Simulation summary

HSE06-D3(BJ)//r²SCAN+rVV10 with a ωB97M-V cluster correction predicts that the etch step H2O2(g) → H2O (near the surface, with no covalent bond to it) + O (on its neighbour Si and the site's own Si), with the surface's Si-Si (the named bond) parted (the first reaction of H2O2 near the Si-Si back bond of (*Si)SiF3; once the site has reacted with 2 HF) on Si(100)-(2×1) surface with every surface dimer terminated by one H per atom (periodic surface cell, 1.18 nm² in area) (remark: not checked against measurements) has a binding energy of the reactant on the surface before reaction (negative if bound) of -0.31 eV and a reaction energy from the separated reactants to the product of -5.77 eV.
ωB97M-V//r²SCAN+rVV10 gives the etch step (*O)2Si(OH)2 + H3PO4(g) → (*O)Si(OH)2(OPO(OH)2) + *OH (H3PO4 breaking the Si-O back bond; once the site has reacted with 1 H2O) on OH-terminated α-cristobalite SiO₂(101) (4.9 single silanols/nm²) (periodic surface cell, 1.63 nm² in area) (remark: not checked against measurements) a binding energy of the reactant on the surface before reaction (negative if bound) of -1.44 eV, a reaction energy from the separated reactants to the product of -0.75 eV and a ΔE_rxn (separated reactants → product, most favourable site found) of -1.14 eV.